First-principles data

| Formula | Space group | Case | Functional | Remark | Result | experiment |
|---|---|---|---|---|---|---|
| Be1 Ge1 Rh2 | Fm$\bar{3}$m | - | r2SCAN meta-GGA | - | E$_{form}$ -0.6 eV atom⁻¹ | - |
| Br1 Cu1 O1 Pb1 (011) | P2$_1$/m | - | rev-vdW-DF2 | perhaps lowered by a distortion | surface energy γ 0.2 J m-2 | - |
| In1 La1 Pd2 | P6$_3$/mmc | - | r2SCAN meta-GGA | - | ρ$_{calc}$ 8.76 g/cc; signed distance to the hull of all other phases (positive above) -7 meV atom⁻¹; cohesive energy (E$_{coh}$) 4.48 eV atom⁻¹; total density of states (TDOS) at E$_F$ 0.48 per eV per atom | - |
| BP grown at 1100 °C (anion share 0) with Si at a doping level of 10^19.9 cm⁻³ | - | - | HSE06 (33% exact exchange in cubic BN) defect energies in mass action | in holes, at the solubility limit | doping limit in cm⁻³ (log10) 18.62 | - |
| Co$_3$B (tricobalt boride) | Pnma | (110)-oriented surface | RPBE | - | RPBE-calculated nitrogen adsorption energy ΔE_N* -0.64 eV; RPBE-calculated oxygen adsorption energy ΔE_O* -0.81 eV; RPBE adsorption energy difference E$_{ads}$(N) − E$_{ads}$(O) 0.17 eV | - |
| MgO: MgO with 1 B, 1 O and 2 H added, and 2 Mg removed, in charge state −1, structure e1a1c7 | - | - | r2SCAN meta-GGA | - | energy referenced to the starting point -0.97 eV | - |
| Al1 Cs1 S2 | C2/c | P substituting for S | the study of a defect (r2SCAN+rVV10, against HSE06's band edges) | - | mid-gap defect formation energy in the most favourable chemical-potential limit 1.01 eV | - |
| Mo6 S8 Sc1 | R$\bar{3}$ | - | r2SCAN meta-GGA | - | signed distance to the hull of all other phases (positive above) 29 meV atom⁻¹; total density of states (TDOS) at E$_F$ 0.32 per eV per atom | - |
| P2 Ra2 Zn1 | Ibam | - | r2SCAN+rVV10 | - | E$_{form}$ -1.0 eV atom⁻¹ | - |
| Hg1 Mg1 Sb1 | Pnma | spin-restricted | r2SCAN meta-GGA | - | ρ$_{calc}$ 7.47 g/cc; cohesive energy (E$_{coh}$) 1.73 eV atom⁻¹; total density of states (TDOS) at E$_F$ 0.35 per eV per atom | - |
| rutile-type silica | - | - | r2SCAN+rVV10 | - | ρ$_{calc}$ 4.29 g/cc; cohesive energy (E$_{coh}$) 6.47 eV atom⁻¹ | density 4.2874 g/cm³ (stishovite, 298 K, X-ray diffraction), cohesive energy 1809.7 kJ/mol (stishovite, 298 K, enthalpy of atomisation from thermochemical data) |
| Al4AsSb3 on In2PAs at +0.9% strain, cation first | - | - | DFT (PBEsol) | - | barrier layer strain (absolute value) 0.0150 % | - |